CrNiF$_6$ [R$\bar{3}$, rhombohedral], -2% equibiaxial strain in (0001)
functional: DFT (LDA)
remark: doubtful: the run may have ended in a false, metastable or unconverged electronic or spin state
largest local magnetic moment (spin contribution): 0.000 μ_B